We ran PBEsol+D3 on Sn<sub>In</sub> in InPO<sub>4</sub> [I4<sub>1</sub>/amd] (1 in every 6 substituted) (remark: doubtful) and found that its net spin magnetic moment per cell is 0.000 Bohr magnetons and its maximum local spin moment is 0.000 Bohr magnetons.
We ran r²SCAN on As substituting for O in ZnO [F-43m] (1 in 16) and found that its calculated maximum bandgap in the neighbourhood of the Fermi energy is 0.463 eV and its calculated energy gap between occupied and unoccupied states is 0.000 eV. When undoped ZnO (zinc blende, F-43m) is measured, the band gap is 3.27 eV.
We ran HSE on the (10-10) surface of YNb2B6 [P6/mmm] (18.8 Å film) (remark: doubtful: it includes the strain energy of another functional's geometry) and found that its surface formation energy is 3.91 J/m2.
When the (001) surface of MnAu2Sn6 [Immm] (7.1 Å film) is calculated with optB88-vdW, the total magnetic moment per atom is 0.27 μ_B/atom.
We ran r2SCAN+D3(BJ) on RhTeBr [P3m1] (remark: doubtful) and found that its directionally averaged hole effective mass (harmonic mean) is 1.464 mₑ.
We ran r²SCAN on ordered PdIn<sub>0.5</sub>Ga<sub>0.5</sub> (110) [P4/mmm] (thickness t = 10.9 Å) and found that its workfunction is 4.59 eV.
We ran DFT-LDA on P<sub>S</sub> (site 1 of 5) in Pb<sub>4</sub>Sn<sub>2</sub>S<sub>5</sub>Se [Pm] (1 in every 20 substituted) (remark: doubtful) and found that its substitution energy is 1.49 eV.
We ran sX-LDA on InGaAsSb (010) [Cm] (thickness t = 4.3 Å) and found that its calculated lowest direct band-gap energy E<sub>dir</sub> is 1.803 eV.
When Nb<sub>5</sub>Te<sub>4</sub> (101) [I4/m] (thickness t = 3.4 Å) is calculated with PET-OMat-S (machine-learned potential), the surface formation energy is 1.06 J/m2.
We ran r2SCAN+rVV10 on the (10-10) surface of Ni5Al [P-62m] (14.9 Å film) and found that its total magnetic moment per atom is 0.38 μ_B/atom.
When CaPtPdGa<sub>2</sub> (100) [P4/nmm] (thickness t = 6.1 Å) is calculated with GGA-PBEsol, the workfunction is 3.80 eV.
We ran mTASK on W<sub>Mg</sub> in MgAl<sub>2</sub>O<sub>4</sub> [I4<sub>1</sub>/amd] (1 in every 4 substituted) and found that its net spin magnetic moment per cell is 4 Bohr magnetons and its maximum local spin moment is 2.973 Bohr magnetons.
When a neutral Ti-on-Au antisite in TiAu2Sn [P4/mmm] (32-atom cell) is calculated with HSE, the density of electronic states g(E) within roughly 0.4 eV on either side of the Fermi level is 0.510 states/eV per atom.
We ran SevenNet-0+D3(BJ) (machine-learned potential) on Hf2SnSSe5 [Cm] and found that its formation enthalpy is -1.09 eV/atom.
We ran r2SCAN+rVV10 on a neutral Nb vacancy in LuSi2NbO8 [I-4] (48-atom cell) and found that its calculated maximum bandgap in the neighbourhood of the Fermi energy is 1.793 eV and its calculated energy gap between occupied and unoccupied states is 0.000 eV.
When Nb<sub>6</sub>PtAl [Pm-3] is calculated with BEEF-vdW, the formation enthalpy is -0.30 eV/atom.
We ran GGA-PBEsol on Ni substituting for W in WO3 [Pm-3m] (1 in 8) (remark: doubtful: the cell isn't fully relaxed) and found that its net spin magnetic moment per cell is 1.926 Bohr magnetons and its maximum local spin moment is 0.274 Bohr magnetons.
We ran optB86b-vdW on a neutral N vacancy (site 2 of 5) in Ga2B3N5 [Cm] (30-atom cell, from the pure elements) (remark: doubtful: it includes the strain energy of another functional's geometry) and found that its defect formation energy is 2.90 eV.
When the (11-20) surface of CdInPSe [R3m] (10.5 Å film) is calculated with EV93, the electron affinity is 3.65 eV.
When LaAg<sub>5</sub>Zn<sub>7</sub> (100) [C2] (thickness t = 13.7 Å) is calculated with GGA-PBEsol, the calculated band gap is 0.00 eV.
We ran r²SCAN on the (110) surface of Rh2NiAl3 [P4/mmm] (6.3 Å film) and found that its workfunction is 4.85 eV.
When Co2ZnSi [Fm-3m] is calculated with MACE-MPA-0 (machine-learned potential), the polycrystalline shear modulus in the Voigt-Reuss-Hill approximation is 79.68 GPa, the Hill-averaged Young's modulus is 212.2 GPa, the elastic stiffness constant C<sub>11</sub> is 280.6 GPa, the elastic stiffness constant C<sub>12</sub> is 173.8 GPa, the elastic stiffness constant C<sub>44</sub> is 104.2 GPa and the ν<sub>VRH</sub> is 0.331.
When neutral V<sub>Ni</sub> in YNi<sub>2</sub>Ga [P6<sub>3</sub>/mmc] (32-site supercell, all Δμ = 0 relative to the elemental phases) is calculated with HSE (remark: doubtful: it includes the strain energy of another functional's geometry), the defect formation energy is 0.98 eV.
When NaCl-type InAs (110) (thickness t = 16.0 Å) is calculated with r2SCAN+SOC, the density of electronic states g(E) within roughly 0.2 eV on either side of the Fermi level is 0.528 states/eV per atom.
We ran HSE on Sn<sub>Te</sub> in Ga<sub>2</sub>S<sub>2</sub>Te [I4<sub>1</sub>md] (1 in every 6 substituted) and found that its substitution energy is 1.98 eV.
When Sc<sub>2</sub>HfZr<sub>2</sub>Co<sub>2</sub> [P1] is calculated with HSE12, the calculated band gap is 0.00 eV.
When the (010) surface of NbSi2C3 [Imm2] (9.7 Å film) is calculated with vdW-DF-cx, the density of electronic states g(E) within roughly 0.2 eV on either side of the Fermi level is 0.272 states/eV per atom.
We ran MVS on Ni3Al8 [C2/m] and found that its density of electronic states g(E) within roughly 0.4 eV on either side of the Fermi level is 0.465 states/eV per atom.
When Zr<sub>4</sub>CuSe<sub>4</sub>S<sub>4</sub> (001) [F-43m] (thickness t = 5.2 Å) is calculated with GGA-PBEsol, the workfunction is 4.20 eV.
We ran r2SCAN+SOC on a neutral W-on-Ir antisite in Nb6WIr [Amm2] (32-atom cell) and found that its density of electronic states g(E) within roughly 0.4 eV on either side of the Fermi level is 0.770 states/eV per atom.
When Zn<sub>3</sub>S<sub>2</sub>Te (10-10) [P6<sub>3</sub>mc] (thickness t = 10.3 Å) is calculated with optPBE-vdW (remark: doubtful: it includes the strain energy of another functional's geometry), the surface formation energy is 0.60 J/m2.
We ran HSE on Be<sub>Co</sub> in L21 MnCo<sub>2</sub>Si (1 in every 16 substituted) (remark: doubtful: it includes the strain energy of another functional's geometry) and found that its substitution energy is 0.47 eV.